First-principles data

Q: What does DFT-PBEsol give for an uncharged 180° domain wall in an SnS-type monolayer of GeS (at +4% strain along the armchair axis with the other axis held, started on a row with an upper metal, two walls per 10 cells) (remark: not checked against measurements; the wall may be at a saddle, and functionals differ widely)?
A: The domain wall formation energy (< 0 when stripe domains are lower in energy) is 93.11 meV/Å, the wall width w from the largest gradient between rows is 5.2 Å and the maximum polar displacement between domain walls normalized to the single-domain value is 0.99.